Simulation summary

compound; system; theory; remark; highest occupied state of the slab's upper half relative to the vacuum level [eV]; CBM of the slab's upper half vs. vacuum [eV]
Si(111):OH (1 ML OH on the top Si atoms) after substitution of 2.6 OH nm⁻² by F; 1.15 nm^2 surface supercell; HSE06//r2SCAN+rVV10; r2SCAN+rVV10 missed its lab check on level shifts; -5.34; -3.79